1. rhombohedral indium oxide, carriers: electrons: PBEsol, with HSE06's band energies electron mobility from full matrix elements, along the best axis 500 cm²/(V s), electron mobility in the basal plane, where the crystal is tetragonal, trigonal or hexagonal 500 cm²/(V s), electron mobility along c, where the crystal is tetragonal, trigonal or hexagonal 450 cm²/(V s), weighted electron mobility, the mobility times the density-of-states mass to the power 3/2 46 cm²/(V s), momentum relaxation time of electrons 60 fs, size of the Seebeck coefficient with 10¹⁸ electrons per cm³, by that model 240 μV/K
2. chalcopyrite magnesium germanium arsenide, carriers: electrons: PBEsol, with HSE06's band energies electron mobility from full matrix elements, along the best axis 4100 cm²/(V s), electron mobility in the basal plane, where the crystal is tetragonal, trigonal or hexagonal 3600 cm²/(V s), electron mobility along c, where the crystal is tetragonal, trigonal or hexagonal 4100 cm²/(V s), weighted electron mobility, the mobility times the density-of-states mass to the power 3/2 130 cm²/(V s), momentum relaxation time of electrons 250 fs, size of the Seebeck coefficient with 10¹⁸ electrons per cm³, by that model 180 μV/K